Computed values

zircon-type hafnium silicate, In incorporated on the Si sublattice, 1-in-8 replacement
functional: LDA
remark: doubtful
net spin moment of the cell: 0.000 μB
largest spin moment on one atom: 0.000 μB

monoclinic Cd3Zn2Se3TeS (#8)
functional: HSE06
energy of mixing from Cd3Zn2Se3Te2 and Cd3Zn2Se3S2 in the Cm structure: 12.27 meV/atom

Rb2NiF4 (I4/mmm)
functional: r²SCAN
largest spin moment on one atom: 1.726 μB

tetragonal Hf2Pt2GaBi (#122)
functional: HSE06
electron effective mass: 0.62 m_e

trigonal In6Ga2N5As3 (#156), neutral O interstitial, simulation box of 48 atoms
functional: r²SCAN
remark: doubtful: the cells may differ in a second way, such as a distortion that only some of them made, so their differences needn't come from the stated change
density of states within about 0.4 eV of the Fermi level: 0.103 states/eV per atom

monoclinic NiCu5 (#12)
functional: LDA
computed band gap: 0.00 eV

orthorhombic Cs2ZrSe3 (#63), neutral O interstitial, simulation box of 24 atoms
functional: HSE06
computed widest gap near the Fermi level: 2.346 eV
computed gap between filled and empty levels: 2.346 eV

tetragonal cadmium cyanamide (CdCN2) (#122), (110) slab, 13.8 Å slab
functional: PET-OMAD-S (machine-learned potential)
surface energy: 0.28 J/m2

La2Ir4CuGa3 (P-4m2), neutral Ir vacancy (site 2 of 3), 30-atom cell
functional: AM05
density of states within about 0.4 eV of the Fermi level: 0.497 states/eV per atom

monoclinic LiMgCl2Br (#11), (010) slab, 7.5 Å slab
functional: r²SCAN
ionization potential: 7.96 eV

two-layer pseudowollastonite (calcium metasilicate), Sb incorporated on the Ca sublattice (site 2 of 2), 1-in-6 replacement
functional: r²SCAN
lattice constant a: 11.56 Å
lattice constant b: 7.038 Å
lattice constant c: 10.69 Å
mean distance from the doped site to its 8 nearest neighbours: 2.774 Å
change in volume per atom: 2.246 %

hexagonal KAuCl2 (#194), (11-20) slab, 5.0 Å slab
functional: HSE06
computed band gap: 5.03 eV

tetragonal Zr2SnSiTe2 (#115), neutral Zr vacancy, 24-atom host supercell, chemical potentials taken from the elemental phases
functional: HSE06
remark: doubtful: it includes the strain energy of another functional's geometry
formation energy: 3.45 eV

Mn2GeO4 (Pbam), (010) surface, 9.3 Å film
functional: HSE06
remark: not the ground state; doubtful: the result may have an error that comes from the set-up or the analysis
largest spin moment on one atom: 4.383 μB

Zr2TiPdTe8, neutral Te vacancy (site 6 of 8) in a sheet, 36-atom host supercell, chemical potentials taken from the elemental phases
functional: HSE06
remark: doubtful: it includes the strain energy of another functional's geometry
formation energy: 2.28 eV

tetragonal RbLaSiC4N8 (#82), neutral N vacancy (2-fold site), 30-atom host supercell, chemical potentials taken from the elemental phases
functional: PBEsol
remark: doubtful: the cell isn't fully relaxed
formation energy: 3.37 eV

SrAuBi2, (100) film, about 7 Å thick (on the ordered crystal's own axes)
functional: HSE06
work function: 3.42 eV

tetragonal Co2Ni3Cu2 (#107)
functional: PBEsol+DMFT
largest lasting moment of a d shell in the paramagnet: 1.090 μB
largest instantaneous moment of a d shell: 1.672 μB
mass enhancement of the quasiparticles: 2.486

PbRuTeO6 (P312)
functional: HSE03
largest spin moment on one atom: 1.530 μB

orthorhombic Sc6ZnAl5 (#65), (010) slab, 14.2 Å slab
functional: r2SCAN+D3(BJ)
work function: 3.70 eV

trigonal Hf3Ti3TeS5Se6 (#157), middle dopant pair
functional: r2SCAN+D3(BJ)
lattice constant a: 6.269 Å
lattice constant c: 24.43 Å
shortest distance between the two Te atoms: 6.134 Å

BaCo2F6 (P-31m), Fe substituting for Co, 1 in 6
functional: HSE06
computed widest gap near the Fermi level: 2.951 eV
computed gap between filled and empty levels: 1.961 eV
net spin moment of the cell: 19 μB
largest spin moment on one atom: 3.731 μB

cubic ScZrRuCo (#216), (110) slab, 6.7 Å slab
functional: PBEsol
work function: 4.24 eV

monoclinic VP2O7 (#4), Cr incorporated on the vanadium sublattice, 1-in-4 replacement
functional: r2SCAN+rVV10
computed widest gap near the Fermi level: 0.997 eV
computed gap between filled and empty levels: 0.000 eV